DFT results

Y2CrAgC [P4/mmm] by r²SCAN → formation energy per atom -0.31 eV atom⁻¹
Ra2BiIrO6 [Fm-3m] by r²SCAN → formation energy per atom -1.85 eV atom⁻¹
LaCu3Si2 [C2/m] by r²SCAN → formation energy per atom -0.46 eV atom⁻¹
Ti2Nb4Ge3C3 [C2/c] by r²SCAN → formation energy per atom -0.69 eV atom⁻¹
TlCuAsCl6 [C2] by r2SCAN+rVV10 → formation energy per atom -0.88 eV atom⁻¹
Cs8Au5At [I-4] by r²SCAN → formation energy per atom -0.47 eV atom⁻¹
WPd2Pt3 [P2/m] by r²SCAN → formation energy per atom -0.17 eV atom⁻¹
BaAg2InGe [Imm2] by r²SCAN → formation energy per atom -0.38 eV atom⁻¹
AgIn8Ga2 [Immm] by r²SCAN → formation energy per atom 0.06 eV atom⁻¹
PtAlRhO6 [P-31c] by r²SCAN → formation energy per atom -1.37 eV atom⁻¹
YCo2P2 [I4/mmm] by r²SCAN → formation energy per atom -1.03 eV atom⁻¹
Rb3CePr2S6 [C2/m] by r2SCAN+rVV10 → formation energy per atom -2.12 eV atom⁻¹
Nd3NiGaSe7 [P6_3] by r²SCAN → formation energy per atom -1.59 eV atom⁻¹
RaLuAgS3 [C2/m] by r²SCAN → formation energy per atom -1.79 eV atom⁻¹
Ti5TaO12 [C2/m] by r2SCAN+U → formation energy per atom -3.27 eV atom⁻¹
LuYTe3 [C2] by r2SCAN+rVV10 → formation energy per atom -1.62 eV atom⁻¹